monoclinic GaNbO5Sr (space group C2/c, No. 15) by DFT-r2SCAN → electron mass (along c) 0.64 m_e, electron mass (normal to the bc plane) 1.9 m_e, electron mass (along b) 1.9 m_e
rhombohedral magnesium indium sulfide (MgIn2S4) (space group R-3m, No. 166) by r²SCAN+rVV10 → electron mass (in the ab plane) 0.20 m_e, electron mass (along c) 0.24 m_e
NaBiWMoO8 (space group I-4) by DFT-r2SCAN → electron mass (in the ab plane) 2.6 m_e, electron mass (along c) 2.2 m_e
orthorhombic CeCuFrS3 (space group Cmcm, No. 63) by r²SCAN+rVV10 → electron mass (along a) 12 m_e, electron mass (along c) 44 m_e
EuThF6 (space group Cmme) by DFT-r2SCAN → electron mass (along a) 5.8 m_e
Cs7Cd3Br13 (space group I4/mcm) by r²SCAN+rVV10 → electron mass (in the ab plane) 0.50 m_e, electron mass (along c) 0.43 m_e
hexagonal thallium cobalt trichloride (TlCoCl3) (space group P6_3/mmc, No. 194) by r²SCAN+U → electron mass (in the ab plane) 28 m_e
C3H3KO3 (space group P21/c) by r²SCAN+rVV10 → electron mass (along b) 2.4 m_e, electron mass (along a) 3.2 m_e
fairfieldite (Ca2Mn(PO4)2·2H2O) by r²SCAN+U → electron mass (at 23° from [110]) 0.49 m_e, electron mass (at 6° from the normal to the ab plane) 0.50 m_e, electron mass (at 15° from b) 0.52 m_e
Rb4V6O12(TeO6)(TeO3)2 (space group R-3c) by DFT-r2SCAN → electron mass (in the ab plane) 24 m_e
orthorhombic CoO4Sr2 (space group Cmce, No. 64) by r²SCAN+U → electron mass (along b) 3.4 m_e, electron mass (along c) 3.5 m_e
monoclinic F7ThTl3 (space group Cm, No. 8) by DFT-r2SCAN → electron mass (along b) 0.67 m_e, electron mass (at 8° from a) 1.2 m_e, electron mass (at 8° from the normal to the ab plane) 2.6 m_e